Simulation summary

formula & case & functional & remark & defect-induced initial-state ΔE_B(Si 2p) for one atom at a distance of 4.0 Å from the defect center [eV] & defect-induced O 1s BE shift without final-state effects (mean of 2 atoms 4.1 Å from the defect center) [eV] \\
\hline
SiO2-on-silicon system with (001) substrate orientation & Si dangling bond (backed by three Si) (charge 0; spin moment 1 μB; 0.8 Å into the Si from the interface; nearest its centre are Si at 0.0 Å, Si at 2.3 Å and Si at 2.3 Å) in a stack & PBEsol on HSE06 geometries & atoms' shifts narrowly missed their lab check; one small model of the interface & -0.01 & 0.00 \\